GGA-PBEsol predicts that Ga and La co-doped wurtzite AlN (4.17% and 4.17% of cation sites, respectively) (fully relaxed, single Al44Ga2La2N48 SQS, single domain) (remark: not checked against measurements) has a stiffness coefficient C11 of 338 GPa, a stiffness coefficient C12 of 134 GPa, a stiffness coefficient C13 of 108 GPa, a stiffness coefficient C33 of 334 GPa and a stiffness coefficient C44 of 96 GPa.
DFT-LDA gives polar orthorhombic (Pca21) Hf0.75Zr0.25O2 with La on 6.25% of the cation sites and compensating vacancies on 1.56% of the O sites (stress-free, one quasi-random Hf23Zr7La2O63 cell, single domain, axis 1 the long one and 3 along the polarization as counted from fluorite) (remark: not checked against measurements) a stiffness coefficient C11 of 386 GPa, a stiffness coefficient C22 of 376 GPa, a stiffness coefficient C33 of 370 GPa, a stiffness coefficient C23 of 132 GPa, a stiffness coefficient C13 of 128 GPa and a stiffness coefficient C12 of 157 GPa.
r²SCAN predicts that polar orthorhombic (Pca21) HfO2 (stress-free, single domain, axis 1 the long one and 3 along the polarization as counted from fluorite) (remark: not checked against measurements) has a stiffness coefficient C11 of 391 GPa, a stiffness coefficient C22 of 418 GPa, a stiffness coefficient C33 of 411 GPa, a stiffness coefficient C23 of 134 GPa, a stiffness coefficient C13 of 112 GPa and a stiffness coefficient C12 of 149 GPa.
HSE gives polar orthorhombic ZrO2 (space group 29) with cation-site Gd at 18.8% and compensating O vacancies on 4.69% of the O sublattice (fully relaxed, one Zr26Gd6O61 special quasirandom structure (SQS), single-domain, x_1 along the long axis and x_3 along P, with P referenced to fluorite) (remark: not checked against measurements; the polar phase is strongly distorted; a more distorted form of the stress-free polar phase is lower; linear only in small strains) a stiffness coefficient C11 of 292 GPa, a stiffness coefficient C22 of 369 GPa, a stiffness coefficient C33 of 367 GPa, a stiffness coefficient C23 of 127 GPa, a stiffness coefficient C13 of 89 GPa and a stiffness coefficient C12 of 118 GPa.